compound; method; result
P42/mnm RuO2(110) on P4/mmm TiAl(001); r²SCAN+rVV10; "separation work 6.55 J m⁻²; shortest interatomic distance across the interface 1.83 Å; Φ(RuO2) − Φ(TiAl) 0.778 eV"
CdO(100) (Fm-3m) grown on Cu2ZnSnS4(001) (I-4); r²SCAN+rVV10; "separation work 1.02 J m⁻²; shortest interatomic distance across the interface 1.91 Å; interface dipole potential step ΔV -0.539 eV"
Pm-3m RuAl(110) on Fm-3m CoSi2(110); r²SCAN+rVV10; "separation work 4.51 J m⁻²; shortest interatomic distance across the interface 2.40 Å; Φ(RuAl) − Φ(CoSi2) -0.233 eV"
Pr2O2Se(01-11) (P-3m1) grown on Sr2PdO3(001) (Immm), lattice match 2; r²SCAN+rVV10; "separation work 0.949 J m⁻²; shortest interatomic distance across the interface 2.43 Å; interface dipole potential step ΔV 1.48 eV"